| crystal | symmetry | theory | net magnetic moment (non-collinear calculation) [μB per formula unit] |
|---|---|---|---|
| L12 Mn₃Ge | - | r2SCAN, by a search for non-collinear orders | 3.68 |
| VMg₂O₃ | P3̄m1 | r2SCAN+U, by a search for non-collinear orders | 0.00 |
| full-Heusler MnFe₂Si | - | r2SCAN, by a search for non-collinear orders | 0.00 |
| Zn₅Mn₃ | Cmmm | r2SCAN, by a search for non-collinear orders | 3.70 |